InGaZnO4 quenched into the amorphous state at 3 K ps⁻¹, Ga atom (bonded to 4 O; 2.51 Å from the defect) at interstitial H (charge -1; as a hydroxyl; nearest metals Ga at 2.4 Å, Ga at 2.5 Å, Zn at 2.5 Å, Ga at 2.8 Å and In at 2.8 Å) by LAK on r²SCAN geometries (remark: such values missed their lab check; a learned potential made the glass; the structure isn't a minimum in HSE06; metals trap two of the electrons, and in HSE06 such forms are almost never as stable as charge +1; includes a lasting rearrangement of the glass; the sign means little, as η is near 1) -> C_Q(⁷¹Ga) -12.9 MHz
clean NiSi(010) (Pnma setting, b the shortest axis), O atom (in Cl3OW; bonded to W, and to Si of the surface) of reacted WOCl4 (split into Cl3OW (on Ni and Si) and Cl (on Si)), 0.89 nm⁻² coverage by RPBE ΔSCF on r²SCAN+rVV10 geometries (remark: not checked against measurements; the thin slab distorts; the surface is metastable, as it has a lower form; other products may be lower) -> O 1s binding energy plus the adsorbate-free surface's work function minus the 1s binding energy of O bonded to W in gaseous WOCl4 -3.41 eV
amorphous In-Ga-Zn-O (In:Ga:Zn = 2:1:1), In atom (bonded to 5 O; 3.55 Å from the defect) at interstitial H (charge -1; as a hydroxyl; nearest metals Ga at 2.5 Å, Ga at 2.6 Å, In at 2.8 Å, Ga at 3.1 Å and Ga at 3.1 Å) by LAK on r²SCAN geometries (remark: such values missed their lab check, which had only other elements; a learned potential made the glass; it may ionize in a larger cell; metals trap two of the electrons, and in HSE06 such forms are almost never as stable as charge +1; includes a lasting rearrangement of the glass; the sign means little, as η is near 1) -> ¹¹⁵In quadrupolar coupling constant C_Q -305 MHz
gaseous Ni(iPrCp)2 by PBE0-D3(BJ) -> energy of the BS singlet above the triplet 39.0 kJ mol⁻¹
hydrogen interstitial near the heterointerface of an amorphous Al2O3 film on amorphous InGa3Zn2O8, on the a-InGa3Zn2O8 side, 4.0 Å from interface 1, bonds: 1 O at charge +1, 1 Ga and 1 Zn at charge -1 by HISS (remark: one site in one model; a metastable level in HSE06; includes a wider rearrangement of the stack; the same calculation in HSE06 missed its lab check) -> Et − Ev (0/-1), a-InGa3Zn2O8 1.31 eV
Ta(CH3)NCl2 adsorbed on the N-terminated (10-11) surface of ε-TaN by r²SCAN+rVV10//rev-vdW-DF2 (remark: the same calculation in rev-vdW-DF2 missed its lab check) -> reaction energy of formation from solid tantalum and the gases CH4, HCl, NH3 and H2 -5.58 eV
amorphous oxide of Ga and Zn in the atomic ratio 5:1, Zn atom (bonded to 4 O; 3.47 Å from the defect) at interstitial H (charge -1; as a hydroxyl; nearest metals Ga at 2.4 Å, Ga at 2.4 Å, Zn at 2.9 Å, Ga at 2.9 Å and Ga at 3.3 Å) by r2SCAN meta-GGA (remark: not checked against measurements; a learned potential made the glass; metals trap two of the electrons, and in HSE06 such forms are almost never as stable as charge +1; without the cell's charged background, about 0.2 eV higher per unit of positive charge; with the core hole its sign may differ) -> ΔEB(Zn 1s, initial state) with respect to the pristine-film Zn average 0.20 eV, ΔEB(Zn 1s, initial state) with respect to the same site in the defect-free cell 0.11 eV
gaseous Rh(CNMe)⁺, triplet, cation of: (methyl isocyanide)rhodium by ωB97X-D3(BJ) -> Rh–C distance (center to ligand) 1.993 Å
β-Si3N4, H interstitial neighboring a substitutional C impurity at the Si site, total spin moment of 1 μB in the -2 charge state and 0 μB in the -3 charge state, with a metastable structure in the -3 charge state by DD-r²SCAN (remark: it has rearranged away from the named sites; one charge is never the lowest (negative U)) -> trap level Et − Ev (3-/2-) 5.02 eV, trap depth Ec − Et (3-/2-) 1.94 eV
isolated neutral K–Y diatomic system, zero of energy at infinitely separated atoms, lowest electronic state obtained by scalar-relativistic ωB97M-V (remark: not checked against measurements) -> two-body interaction energy at 0.6 Å separation 788.1 eV, two-body interaction energy at 0.7 Å separation 495.4 eV, two-body interaction energy at 0.8 Å separation 321.1 eV, two-body interaction energy at 0.9 Å separation 210.4 eV, two-body interaction energy at 1 Å separation 140.0 eV, two-body interaction energy at 1.1 Å separation 95.93 eV
pristine p(2×2)-reconstructed Si(100) with buckled dimers, surface Si atom (bonded to 3 Si, and to F of the adsorbate; 0.3 Å below the adsorbate-free surface's top heavy atom; one of 3 alike) beside reacted ClF3 (split into Cl (on Si) and 3 × F (on Si)), 0.85 nm⁻² coverage by HSE06 ΔSCF on r²SCAN+rVV10 geometries (remark: other products may be lower) -> binding energy Eb of the silicon 2p3/2 level with respect to the vacuum level of the surface without adsorbates (calibrated to one measured line) 105.51 eV, Si 2p3/2 binding energy shift relative to the substrate peak 1.21 eV
alpha-Al2O3 (R-3c), Ag interstitial by r²SCAN with HSE06 band edges (remark: a lower state may be missing; the guest may have taken a host atom's site; less sure for a partly filled d or f shell; an unsure finite-size correction; the host's gap may be too narrow) -> trap level Et − Ev (2+/3+) 1.87 eV, trap depth Ec − Et (2+/3+) 6.24 eV
clean Ir(111) surface, surface Ir atom (bonded to H and 9 Ir; 0.1 Å above the adsorbate-free surface's top heavy atom) beside the adsorbed product of the step GeH4 → GeH3* + H*, 0.98 nm⁻² coverage by r²SCAN+rVV10 (remark: the product may have lower forms) -> interatomic distance between bonded Ir and H atoms 1.59 Å, shortest Ir-Ir bond distance 2.71 Å, longest Ir–Ir bond length 2.74 Å
SiH(CH3)3 + BH3 → SiH2(CH3)2 + BH2CH3 (gas-phase ligand exchange) by ωB97X-D3(BJ) -> r(Si–H) for the bond formed in the first product 1.49 Å, MBO(Si–H) for the new bond in the first product 0.95, charge on Si in the first product from Hirshfeld population analysis 0.34 e, newly formed B–C bond distance in product 2 1.56 Å, Mayer bond order (MBO) of the newly formed B–C bond in the second product 1.16, B Hirshfeld charge (product 2) 0.18 e
isolated neutral He–Ca diatomic system, zero of energy at infinitely separated atoms, lowest electronic state obtained by scalar-relativistic PBE0 (remark: not checked against measurements) -> two-body interaction energy at 0.6 Å separation 81.41 eV, two-body interaction energy at 0.7 Å separation 53.13 eV, two-body interaction energy at 0.8 Å separation 36.56 eV, two-body interaction energy at 0.9 Å separation 25.72 eV, two-body interaction energy at 1 Å separation 18.09 eV, two-body interaction energy at 1.1 Å separation 12.63 eV
cyclo-[C(CHCH)CHCHCHCH] on Al-terminated RuAl(100) by rev-vdW-DF2 (remark: this method missed its lab check) -> energy of formation from CH4(g) and H2(g) 7.21 eV
MgCl2(10-14), ligand transfer Cl* + H(Me2amd) → Me2amd* + HCl (Me2amd = N,N'-dimethylacetamidinate), which hands Me2amd to a top Mg atom (originally bonded to 5 Cl), 1.56 nm² cell by r²SCAN+rVV10 (remark: not checked against measurements) -> adsorption energy of the unreacted molecule (negative = exothermic) -1.46 eV, ΔE from separated reactants to adsorbed products, prior to desorption 0.38 eV, energy of reaction from isolated reactants to desorbed products, with the surface in its most stable structure found 0.41 eV
H diffusion along the Σ11 [1-10] symmetric tilt boundary with a (113) boundary plane in fcc Al by r2SCAN meta-GGA (remark: this method missed its lab check) -> ΔE_seg (reference: most stable solute site in bulk Al, negative = segregation favored) -0.25 eV
the gas-phase dissociative electron attachment e⁻ + NiHF → NiF⁻ + H by PBE0-D3(BJ)//ωB97X-D3(BJ) (remark: not checked against measurements; a ground state's spin is unsure) -> thermochemical onset at 0 K 1.29 eV
additional molybdenum atom in the amorphous Si4O5N2 matrix, charge +1, Fermi level at the gap centre, ⟨lowest-energy site⟩ averaged over the simulation cells by r2SCAN meta-GGA (remark: not checked against measurements; a learned potential made the glass) -> formation energy in the Mo-rich limit (bulk Mo reference) 3.54 eV, dissolution energy with respect to a free Mo atom -2.07 eV
gas-phase formation of AlH(SiCl3)(CH3) and CH4 from AlH(CH3)2 and SiHCl3 by silylation by transition-state theory with Eckart tunneling on ωB97M-V//ωB97X-D3(BJ) (remark: not checked against measurements) -> log10 of the high-pressure-limit rate constant (cm³ molecule⁻¹ s⁻¹) at 100 °C -31.8, log10 of the high-pressure-limit rate constant (cm³ molecule⁻¹ s⁻¹) at 200 °C -28.3, log10 of the high-pressure-limit rate constant (cm³ molecule⁻¹ s⁻¹) at 300 °C -25.9, log10 of the high-pressure-limit rate constant (cm³ molecule⁻¹ s⁻¹) at 400 °C -24.1
SiBr2Cl on the Si-terminated C49-TiSi2(021) surface (a < c < b) by optB88-vdW//rev-vdW-DF2 (remark: the same calculation in rev-vdW-DF2 missed its lab check; some starts fell apart, so it may be short-lived) -> formation energy w.r.t. HCl(g) + SiH4(g) + HBr(g) + H2(g) -3.36 eV
gas-phase reaction InH2(NHMe) → InH3 + HN=CH2 by ωB97M(2)//PBE0-D3(BJ) (remark: not checked against measurements) -> reaction enthalpy at 298 K 127.9 kJ mol⁻¹
tetragonal (P42/nmc) ZrO2 with Mg on 6.25% of the cation sites and compensating vacancies on 3.12% of the O sites, stress-free, one quasi-random Zr30Mg2O62 cell by HSE06 hybrid DFT (remark: the same calculation in r2SCAN+rVV10 missed its lab check) -> average clamped static dielectric constant 42.6, lowest principal static κ at fixed strain 20.5, middle principal static relative permittivity at fixed strain 43.6, maximum principal static dielectric constant, strain-clamped 63.6
the reaction CH3C(CH2)CH3* → CH3C(CH2)CH2* + H* on Mo/N-terminated β-Mo2N(001) by optB88-vdW//rev-vdW-DF2 (remark: not checked against measurements) -> reaction energy at infinite separation of the adsorbed species -0.34 eV
amorphous In-Ga-Zn-O (In:Ga:Zn = 1:3:6), Zn atom (neighbours O at 1.95, 1.97, 1.98, 2.16 and 2.34 Å; nearest metal Ga at 2.88 Å; 4.8 Å from the defect) at an O vacancy (charge +1; the missing O was bonded to 1 In, 1 Ga and 1 Zn; nearest metals Ga at 2.1 Å, In at 2.1 Å, Zn at 2.5 Å, Zn at 3.2 Å and Ga at 3.4 Å) by r2SCAN meta-GGA (remark: not checked against measurements; a learned potential made the glass; the isotropic part lacks core polarization; this form is never the stable one in HSE06) -> zinc-67 isotropic hyperfine constant 18.7 MHz, principal ⁶⁷Zn HFCC (smallest in magnitude) 18.2 MHz, intermediate-magnitude principal component of the zinc-67 hyperfine interaction 18.4 MHz, principal ⁶⁷Zn hyperfine coupling constant of largest magnitude 19.4 MHz
monoclinic HfO2, space group P21/c, with Sn substituted on 6.25% of the cation sublattice, no applied stress, one SQS realization with cell contents Hf30Sn2O64 by DFT-LDA -> average clamped static dielectric constant 17.3, lowest principal static κ at fixed strain 14.2, middle principal static relative permittivity at fixed strain 17.9, maximum principal static dielectric constant, strain-clamped 19.8
HfVSi (P4/nmm), at the r2SCAN equilibrium geometry by r2SCAN meta-GGA -> mean Fermi velocity vF 5.00 ×10⁵ m/s
amorphous oxide of In and Ga in the atomic ratio 1:2, O atom (bonded to 2 In and 2 Ga; 3.08 Å from the defect) at an O vacancy holding one H (charge +1; as H on metal; the missing O was bonded to 2 In and 1 Ga; nearest metals Ga at 1.9 Å, In at 2.2 Å, In at 2.4 Å, Ga at 3.0 Å and Ga at 3.4 Å) by r2SCAN meta-GGA (remark: not checked against measurements; a learned potential made the glass; without the cell's charged background, about 0.2 eV higher per unit of positive charge; with the core hole its sign may differ) -> ΔEB(O 1s, initial state) with respect to the pristine-film O average 0.69 eV, ΔEB(O 1s, initial state) with respect to the same site in the defect-free cell 0.21 eV
an antiparallel bilayer of PtS2 sliding from AbC AcB to AbC BaC stacking, at -4% biaxial strain, sites lettered from the bottom, anions in capitals by r²SCAN+rVV10 (remark: this method missed its lab check) -> shear domain wall width (Frenkel-Kontorova model) 3.53 nm
gas-phase reaction NH2Cl → NH2 + Cl by PBE0-D3(BJ) -> d(N-Cl) to the leaving ligand in the reactant 1.734 Å, overall Wiberg-Mayer bond order between the leaving ligand and the rest of the complex 1.01, relaxed force constant of the cleaved bond, before cleavage 320 N/m, total Bader charge of the departing ligand in the reactant complex -0.01 e, electronic bond dissociation energy without fragment relaxation 272 kJ mol⁻¹
the fcc Cu(111) / 4 atomic planes of rock-salt TaC(001) / fcc Cu(111) junction, listed from the bottom up, matched at 9:5:9 surface cells, strained by up to 1.3%, each crystal's close-packed rows turned from the last one's by 16° then 16°, the two leads aligned by r2SCAN meta-GGA (remark: an idealized interface) -> lower-interface interlayer spacing, Cu–TaC 2.35 Å, shortest Cu-C contact at the bottom TaC-on-Cu interface 2.06 Å, shortest Cu-Ta contact at the bottom TaC-on-Cu interface 2.65 Å